[r2SCAN] UTaN3 [#62]: net magnetization = 0.00 μ_B/atom
[PBE] spinel MnFe2O4 [Fd-3m]: net magnetization = 0.71 μ_B/atom; vs experimental value: saturation moment per atom 0.657 μB (spinel)